Calculated properties

With r²SCAN+D4+SOC, we obtain for ordered BiSBr0.5I0.25Cl0.25 [Fmm2] (remark: doubtful) a hole mass (harmonic mean over directions) of 0.524 m_e. Calculations on Cs2Au2Zn2Te3Se [Cm] with BEEF-vdW yield a hole mass (harmonic mean over directions) of 0.675 m_e and an energy of mixing from CsAuZnSe2 and CsAuZnTe2 in the Cmme structure of 3.124 meV/atom. Calculations on CdPb4S2Se3 [Imm2] with AM05 (remark: doubtful) yield a hole mass (harmonic mean over directions) of 0.708 m_e. Calculations on Cu2HgSiSTe2Se [Cm] with HSE yield a hole mass (harmonic mean over directions) of 0.242 m_e and an energy of mixing from Cu2HgSiSSe3 and Cu2HgSiSTe3 in the Cm structure of 12.04 meV/atom. Calculations on kesterite-type Cu2MnGeS4 with GGA-PBEsol (remark: doubtful) yield a hole mass (harmonic mean over directions) of 0.696 m_e. Calculations on InHgF3 [Pm-3m] with LDA (remark: doubtful) yield a hole mass (harmonic mean over directions) of 0.766 m_e. Calculations on Cs2TeS2 [Cmc21] with HLE16 yield a hole mass (harmonic mean over directions) of 6.622 m_e. Calculations on Sb3AsNb4O16 [P1] with LDA yield a hole mass (harmonic mean over directions) of 1.628 m_e.